{"formula": "Y2O3 (bixbyite), (111) surface, no adsorbates", "case": "reaction Y(hfac)2* + Hhfac(g) → Y(hfac)3* + H* (on O) at a top Y atom (originally bonded to 5 O), 1.94 nm² cell", "xc": "HSE06-D3(BJ)//r2SCAN+rVV10", "remark": "not checked against measurements; a state may be metastable", "reaction energy of the ligand's uptake [eV]": -2.29}
{"formula": "ion-pair production in the gas phase (e + CF3CH2OH → CH2OH⁺ + CF3⁻ + e)", "case": "parent molecule: 2,2,2-trifluoroethanol", "xc": "PBE0-D3(BJ)//ωB97X-D3(BJ)", "remark": "not checked against measurements", "thermochemical threshold E_th(0 K) [eV]": 10.04}
{"formula": "(001)-oriented SrRuO3/P4mm-BaTiO3/SrRuO3 heterostructure with RuO2-terminated electrodes under short-circuit boundary conditions", "case": "17 cation planes thick, ending in BaO, at -1% biaxial strain, cubic perovskite SrRuO3 strained to fit the film, abrupt single-domain model, planes counted from the interface that the polarization points away from", "xc": "r2SCAN+rVV10", "remark": "not checked against measurements", "out-of-plane polar shift between the cation and anion sublattices at cation layer 13 [Å]": 0.09, "out-of-plane polar shift between the cation and anion sublattices at cation layer 14 [Å]": 0.12, "out-of-plane polar shift between the cation and anion sublattices at cation layer 15 [Å]": 0.09, "out-of-plane polar shift between the cation and anion sublattices at cation layer 16 [Å]": 0.10, "out-of-plane polar shift between the cation and anion sublattices at cation layer 17 [Å]": 0.12}
{"formula": "gas-phase reaction Ti(NMe2)3(Me-amd) → Ti(NMe2)2(Me-amd) + NMe2", "case": "Me-amd: N,N'-dimethylacetamidinato", "xc": "a collision-limit estimate on ωB97M(2)//PBE0-D3(BJ)", "remark": "not checked against measurements", "log10 of the upper-bound first-order rate constant (s⁻¹) in the high-pressure limit at 200 °C": -10.8, "log10 of the upper-bound first-order rate constant (s⁻¹) in the high-pressure limit at 300 °C": -5.4, "log10 of the upper-bound first-order rate constant (s⁻¹) in the high-pressure limit at 400 °C": -1.6}
{"formula": "α-quartz SiO2", "sg": "P3221", "case": "Sn on Si's site next to interstitial H, charge -1, C1 symmetry, local vibrational mode: the highest of 2, mainly a stretch of O-H", "xc": "DFT (r2SCAN)", "fraction of the mode's kinetic energy localized on the defect's H atom": 0.93, "squared amplitude of the normalised mass-weighted eigenvector on one O atom at a distance of 0.99 Å from the defect H": 0.07, "angle of the mode eigenvector to the crystallographic c axis at the defect's hydrogen atom [degrees]": 90}
{"formula": "gaseous IrCl2(NH2)", "case": "name: amidodichloroiridium", "xc": "CCSD(T)//ωB97X-D3(BJ)", "remark": "not checked against measurements", "ionization energy without geometry relaxation [eV]": 8.66, "adiabatic IP [eV]": 8.62, "VEA [eV]": 1.55, "adiabatic electron affinity [eV]": 2.34, "anion vertical detachment energy [eV]": 2.84}
{"formula": "amorphous In-Ga-Zn-O (In:Ga:Zn = 3:1:2)", "case": "In atom (bonded to 5 O; 3.52 Å from the defect) at an O vacancy holding two H (charge +2; as one H on metal and a hydroxyl; the missing O was bonded to 4 In; nearest metals In at 2.0 Å, In at 2.2 Å, In at 2.3 Å, In at 2.5 Å and Ga at 3.5 Å)", "xc": "HSE06 on r2SCAN geometries", "remark": "such values missed their lab check, which had only other elements; a learned potential made the glass; includes a lasting rearrangement of the glass", "C_Q (e²qQ/h) of ¹¹⁵In [MHz]": -269}
{"formula": "N absorbed interstitially just under the Si-terminated (111) surface of TiSi2 (C54)", "case": "axes a < b < c, 1.5 N atoms/nm², most stable site up to 2.15 Å deep", "xc": "rev-vdW-DF2", "remark": "this method missed its lab check on pure metals; the clean surface is partly reconstructed", "energy of absorption per N atom from NH3 gas with release of 3/2 H2 gas (negative if exothermic) [eV]": 0.22, "E_rel with respect to N_ads [eV]": 0.69}
{"formula": "sphalerite-type AlN with Sc occupying 25% of the cation sublattice", "case": "stress-free, one quasi-random Al36Sc12N48 cell", "xc": "DFT (LDA)", "remark": "not checked against measurements", "total energy relative to the wurtzite structure [meV per formula unit]": 40.6}
{"formula": "YRh2B2C", "sg": "I4/mmm, no. 139", "case": "r2SCAN structure", "xc": "HSE06 + Boltzmann transport with a constant mean free path", "remark": "the same calculation in r2SCAN missed its lab check", "ordinary Hall effect (OHE) coefficient in a weak a-axis magnetic field at 295 K (negative for electrons) [×10⁻¹⁰ m³/C]": 2.33, "295 K low-field ordinary Hall coefficient (B along c, electrons negative, holes positive) [×10⁻¹⁰ m³/C]": 2.09, "ordinary R_H at 295 K (low-field limit, directional average, negative if electron-like) [×10⁻¹⁰ m³/C]": 2.25}
{"formula": "neutral K atom interacting with a neutral Re atom in vacuum", "case": "lowest electronic state found, classical scattering by the repulsive part of the potential, by centre-of-mass energy", "xc": "scalar-relativistic LDA", "remark": "not checked against measurements", "cross section for momentum transfer at an energy of 100 eV [Å²]": 4.17, "cross section for momentum transfer at an energy of 300 eV [Å²]": 2.62, "cross section for momentum transfer at an energy of 1000 eV [Å²]": 1.44, "cross section for momentum transfer at an energy of 3000 eV [Å²]": 0.750}
{"formula": "amorphous In-Ga-Zn oxide (In:Ga:Zn = 1:3:2)", "case": "nearest metal to an H on metal at interstitial H (charge -1)", "xc": "HSE06 ΔSCF on r2SCAN geometries", "remark": "not checked against measurements; a learned potential made the glass; without the cell's charged background, about 0.2 eV higher per unit of positive charge; some sites include a lasting rearrangement of the glass; most sites probably have a lower form", "In 3d CLS (min. of 4 In sites, site BE minus average In BE in the defect-free film) [eV]": -0.60, "highest indium 3d binding-energy shift among the 4 sites occupied by indium, with that element's mean in the defect-free film taken as zero [eV]": 0.24}
{"formula": "reduced-density amorphous InGaZnO4 (ρ = 4.75 g cm⁻³)", "case": "O atom (bonded to 1 In, 1 Ga and 1 Zn at 1.80 to 2.02 Å), defect-free, quenched sample 5", "xc": "HSE06 on r2SCAN geometries", "remark": "such values missed their lab check; a learned potential made the glass", "¹⁷O quadrupolar coupling constant C_Q [MHz]": 4.70}
{"formula": "gaseous PCl5", "case": "name: phosphorus pentachloride", "xc": "ωB97X-D3(BJ)", "shortest P–Cl bond length (central atom to ligand) [Å]": 2.014, "largest P–Cl separation between centre and ligand [Å]": 2.117, "smallest Cl–P–Cl bond angle [degrees]": 90, "∠(Cl–P–Cl)_max [degrees]": 180}
{"formula": "α-PbO2-type polymorph of TiO2 with 1 Lu-for-Ti and 1 F-for-O substitutions in 8 f.u.", "case": "lowest arrangement found, stress-free, space group P1", "xc": "HSE06 on r2SCAN+rVV10 geometries", "remark": "not checked against measurements; the α-PbO2-type cell's phonons weren't tested; 4f levels left out", "computed energy band gap [eV]": 4.3}
{"formula": "amorphous carbon-doped silicon oxide (SiCOH) with a methyl/Si molar ratio of two thirds (represented by Si27C18O45H54)", "case": "one NO molecule, at one cell's lowest site, centred 2.6 Å from the nearest atom of the undisturbed glass, closest contact O to H 2.54 Å", "xc": "rev-vdW-DF2 on r2SCAN+rVV10 geometries", "remark": "not checked against measurements; the glass is a bond-switching model; the search can miss sites where the gas takes an electron or reacts", "binding energy of the dissolved species in the host (free gas as zero, negative if bound) [eV]": -0.21}